First-principles data

diamond cubic Si in Fd-3m, no. 227, indium–oxygen complex (In_{Si}–O_{i}), charge 0, spin 1/2, about Cs symmetry, nucleus: Si with 1 O at 1.64 Å and 3 Si at 2.33 to 2.35 Å, 3.18 Å from the atom with the most spin | PBEsol on HSE06 geometries | net spin on the atom (in its Voronoi cell) 0.012 electrons
4H-SiC, oxygen–phosphorus complex (O_{C}–P_{Si}), 4H polytype, charge +2, spin 1/2, on the hexagonal site of C and the quasi-cubic site of Si, about Cs symmetry, nucleus: P with 3 C at 1.78 to 1.79 Å, part of the defect and with the most spin | HSE06 hybrid DFT | net spin on the atom (in its Voronoi cell) 0.503 electrons | net s spin on the atom (in its PAW sphere) 0.045 electrons | net p spin on the atom (in its PAW sphere) 0.316 electrons | net d spin on the atom (in its PAW sphere) 0.002 electrons
β-Si3N4 in P63/m, S on N's site, charge -2, spin 1/2, on the N site with 3 Si at a mean 1.74 Å, about C1 symmetry, nucleus: Si with 4 N at 1.70 to 1.75 Å, 5.49 Å from the atom with the most spin | HSE06 hybrid DFT (remark: this charge is never the stable one) | net spin on the atom (in its Voronoi cell) 0.005 electrons | net s spin on the atom (in its PAW sphere) 0.002 electrons | net p spin on the atom (in its PAW sphere) 0.003 electrons
low quartz (SiO2), nitrogen–phosphorus complex (N_{O}–P_{Si}), charge +1, spin 1/2, about C1 symmetry, nucleus: P with 3 O at 1.53 Å and 1 N at 1.62 Å, part of the defect, 1.62 Å from the atom with the most spin | DD-PBE0 on HSE06 geometries | net spin on the atom (in its Voronoi cell) 0.009 electrons
wurtzite AlN in P63mc, no. 186, carbon–vacancy complex (C_{N}–V_{N}), charge +1, spin 1/2, about Cs symmetry, nucleus: Al with 4 N at 1.87 to 1.91 Å, 2.98 Å from the atom with the most spin, mean of 2 alike | DD-PBE0 on HSE06 geometries | net spin on the atom (in its Voronoi cell) 0.003 electrons
monoclinic ZrO2 in P21/c, no. 14, nitrogen–vacancy complex (N_{O}–V_{O}), charge 0, spin 1/2, on the O site with 4 Zr at a mean 2.21 Å and the O site with 3 Zr at a mean 2.09 Å, about C1 symmetry, nucleus: Zr with 6 O at 2.04 to 2.27 Å, with the most spin | HSE06 hybrid DFT | net spin on the atom (in its Voronoi cell) 0.297 electrons | net s spin on the atom (in its PAW sphere) 0.027 electrons | net p spin on the atom (in its PAW sphere) 0.007 electrons | net d spin on the atom (in its PAW sphere) 0.111 electrons | net f spin on the atom (in its PAW sphere) 0.001 electrons
baddeleyite-type HfO2, ruthenium interstitial defect (Ru_{i}), charge +1, spin 1/2, about Ci symmetry, nucleus: Hf with 7 O at 2.03 to 2.28 Å, 3.3 Å from the atom with the most spin, mean of 2 alike | PBEsol on HSE06 geometries | net spin on the atom (in its Voronoi cell) 0.001 electrons
α-Al2O3, nitrogen–nitrogen complex (N_{O}–N_{O}), charge -1, spin 1/2, about C1 symmetry, nucleus: Al with 5 O at 1.87 to 2.01 Å and 1 N at 1.98 Å, 1.98 Å from the atom with the most spin | HSE06 hybrid DFT | net spin on the atom (in its Voronoi cell) 0.009 electrons | net p spin on the atom (in its PAW sphere) 0.002 electrons | net d spin on the atom (in its PAW sphere) 0.002 electrons
zinc-blende SiGe in F-43m, no. 216, germanium vacancy (V_{Ge}), an ordered alloy, charge -3, spin 1/2, about C2v symmetry, nucleus: Si with 3 Ge at 2.47 to 2.56 Å and 1 Si at 2.73 Å, with the most spin, mean of 2 alike | PBEsol on HSE06 geometries (remark: a lower, rearranged state exists; the state is in doubt) | net spin on the atom (in its Voronoi cell) 0.142 electrons
sinoite (Si2N2O), substitutional iron impurity at the silicon site (Fe_{Si}), charge -1, spin 5/2, about C1 symmetry, nucleus: Si with 1 O at 1.58 Å and 3 N at 1.73 to 1.74 Å, 3.18 Å from the atom with the most spin | DD-PBE0 on HSE06 geometries | net spin on the atom (in its Voronoi cell) 0.013 electrons
zinc-blende GaAs in F-43m, no. 216, vacancy–hydrogen complex (V_{Ga}–H_{i}), charge -1, spin 1/2, about Cs symmetry, nucleus: As with 4 Ga at 2.45 to 2.47 Å, 4.14 Å from the atom with the most spin, mean of 2 alike | HSE06 hybrid DFT (remark: probably depends on the cell's size) | net spin on the atom (in its Voronoi cell) 0.024 electrons | net s spin on the atom (in its PAW sphere) 0.001 electrons | net p spin on the atom (in its PAW sphere) 0.015 electrons